Calculated properties

1. monoclinic zirconium oxide, complex formed by carbon incorporated on the oxygen sublattice and aluminum incorporated on the zirconium sublattice, charge state +2, 3-fold coordinated O site, C1 symmetry: r²SCAN mean distance from C to 2 O neighbours (for the defect's C) 1.365 Å, mean distance from Al to 3 O neighbours (for the defect's Al) 1.864 Å, net spin moment 1 μB